1. Cu3Au-type MnPt3, (111) surface plane, d_slab = 4.5 Å: PBEsol net moment 1.1 μB/atom
2. tetragonal Fe2AsI (space group P4mm): HSEsol net moment 1.5 μB/atom
3. rock-salt europium monoxide: PBEsol net moment 3.5 μB/atom; vs experiment: saturation moment per atom = 3.5 μB (rock salt, low-temperature limit)
4. hexagonal TiCoGe (space group P-62m): PBE net moment 0.1 μB/atom
5. L12 TiCo3 (space group Pm-3m), (111) surface plane, d_slab = 4.1 Å: PBEsol (remark: doubtful) net moment 0.7 μB/atom
6. FeB-type MnB (space group Pnma), (001) surface, 4.1 Å film: LDA (remark: doubtful) net moment 0.5 μB/atom
7. trigonal Pd5Ni (space group P-3m1), (10-10) surface plane, d_slab = 7.2 Å: PBE net moment 0.4 μB/atom
8. trigonal FeCoNi (space group P3m1), (11-20) surface plane, d_slab = 4.0 Å: PBE net moment 1.8 μB/atom